DFT results

Crystal & Symmetry & Case & Method & Result \\
\hline
tetragonal IrPtNiAl3 & P4mm, No. 99 & neutral Al vacancy (next to 6 Al, 4 Ir and 4 Ni), cell size N_atoms = 24 & r2SCAN meta-GGA & density of states within about 0.4 eV of the Fermi energy 0.369 states/eV per atom \\
monoclinic Li2TaNbO6 & C2, No. 5 & - & SevenNet-0 (machine-learned potential) & atomic volume 12.5 Å^3/atom \\